At the PBEsol level, MgSi5 [P31m] shows a net spin moment of 0.00 Bohr magnetons per atom.
At the r²SCAN level, Ge1 Mo1 O5 [No. 85] shows a shear modulus G of 39 GPa and a Young's modulus E of 90 GPa.